Simulation summary

- beta-silicon nitride (space group P63/m, No. 176), germanium at the silicon position, charge -1, spin 1/2, about Cs symmetry, nucleus: N with 3 Si at 1.74 Å, 3.0 Å from the atom with the most spin: HSE (remark: this charge is never the stable one) isotropic ¹⁴N hyperfine coupling a 4.25 MHz, axial ¹⁴N hyperfine coupling b (A∥ = a + 2b) 0.88 MHz, quadrupole coupling eQVzz/h of ¹⁴N -2.32 MHz, field-gradient asymmetry η 0.10, net spin on the atom (in its Voronoi cell) 0.036 electrons, net s spin on the atom (in its PAW sphere) 0.001 electrons
- aluminum nitride, nitrogen interstitial, charge 0, spin 1/2, about Cs symmetry, nucleus: N with 1 N at 1.36 Å and 3 Al at 1.84 to 2.23 Å, part of the defect, 1.36 Å from the atom with the most spin: PBEsol on HSE06 geometries isotropic ¹⁴N hyperfine coupling a 1.94 MHz, axial ¹⁴N hyperfine coupling b (A∥ = a + 2b) 13.2 MHz, quadrupole coupling eQVzz/h of ¹⁴N -3.98 MHz, net spin on the atom (in its Voronoi cell) 0.223 electrons